Simulation summary

DFT (r2SCAN) run on SrTiF5 [C2/c], zirconium substitutional on titanium, 1 of 4 replaced finished: net magnetic moment of the simulation cell (spin only) = 4 μ_B, maximum spin magnetic moment on a single atom = 1.095 μ_B
BLYP run on glaserite-type K3YV2O8, chlorine substitutional on oxygen (2-fold site), with 12.5% chlorine finished: net magnetic moment of the simulation cell (spin only) = 1 μ_B, maximum spin magnetic moment on a single atom = 0.874 μ_B
BEEF-vdW run on RbICl [P-1], calcium substitutional on rubidium, 1 of 10 replaced finished: net magnetic moment of the simulation cell (spin only) = 1.001 μ_B, maximum spin magnetic moment on a single atom = 0.327 μ_B
DFT (PBEsol) run on InAl5N6 [P3m1], neutral indium vacancy, 48-atom supercell (remark: doubtful: the moment doesn't fit the electron count, so bands are partly filled on this k-mesh) finished: net magnetic moment of the simulation cell (spin only) = 1.998 μ_B, maximum spin magnetic moment on a single atom = 0.358 μ_B
DFT (r2SCAN) run on PdF4 [Fdd2], O substituting for F (1-fold site), 12.5% O finished: net magnetic moment of the simulation cell (spin only) = 1 μ_B, maximum spin magnetic moment on a single atom = 0.836 μ_B
PBEsol+U run on zinc orthotitanate [Imma], lithium substitutional on zinc (4-fold site), 1 of 8 replaced (remark: doubtful) finished: net magnetic moment of the simulation cell (spin only) = 0.248 μ_B, maximum spin magnetic moment on a single atom = 0.040 μ_B
HSE12s run on Ga6Al2AsSb7 [P3m1], neutral arsenic antisite on the aluminum site (site 1 of 2), 48-atom supercell (remark: doubtful) finished: net magnetic moment of the simulation cell (spin only) = 0.499 μ_B, maximum spin magnetic moment on a single atom = 0.046 μ_B
DFT (PBEsol) run on RhPtCu2 [Cm], iron substitutional on platinum, 1 of 9 replaced (remark: doubtful) finished: net magnetic moment of the simulation cell (spin only) = 4.421 μ_B